Computed values

Compound, Space group, Functional, Lattice constant a [Å], Lattice constant c [Å], Density [g/cm³], Mean distance to the nearest neighbour [Å], Shortest distance from Ni to its first shell of neighbours [Å], Longest distance from Ni to its first shell of neighbours [Å]
MnNiAsBr, P3m1, GGA-PBEsol, 3.567, 6.156, 6.573, 2.467, 2.345, 2.808